compound & case & method & remark & Hf-177 isotropic HFCC [MHz] & ¹⁷⁷Hf anisotropic hyperfine parameter b (A∥ = a + 2b) [MHz] \\
\hline
baddeleyite-type hafnium oxide & complex formed by Sr at the Hf position and interstitial Cu (Sr_Hf–Cuᵢ), charge +2, spin 1/2, about C1 symmetry, nucleus: Hf with 7 O at 2.01 to 2.45 Å, 2.04 Å from the atom with the most spin & r²SCAN on HSE06 geometries & the isotropic part lacks core polarization & -20.6 & -0.87 \\